DFT results

missing O atom with 2 H atoms added, near the boundary of amorphous Al2O3 on amorphous InGaZnO4, distance from interface 1 into the amorphous Al2O3: 0.6 Å; r2SCAN meta-GGA (remark: one site in one model; one charge is only metastable; the passivant doesn't stay bonded at the defect; the same calculation in HSE06 missed its lab check); trap energy ET − EV for the +4/+2 transition, with respect to the a-InGaZnO4 valence band: 1.82 eV
V_O with 2 N substituted for 2 adjacent O near the amorphous SiO2/amorphous InGaZnO4 interface (model 2), distance from interface 1 into the amorphous InGaZnO4: 3.2 Å; HSE06 hybrid DFT (remark: one site in one model; one charge is only metastable; the glass itself may hold the carrier; the defect moves or rebonds away from this site; includes a wider rearrangement of the stack; an unsure charge correction; this method missed its lab check); trap energy ET − EV for the +4/+3 transition, with respect to the a-InGaZnO4 valence band: 2.74 eV